ωB97M-V/SMD//B3LYP-D4 with no outer waters run on aqueous [Ga(H3SiO4)(H2O)5]²⁺, octahedral, singlet, ligand bound by 1 O, protonated at O ×3; ligand, in any protonation state: silicate finished: Ga–ligand Wiberg bond order (O donor) = 0.59, smallest Ga–O(water) Wiberg bond index (WBI) = 0.37, maximum Ga–OH₂ Wiberg bond index = 0.38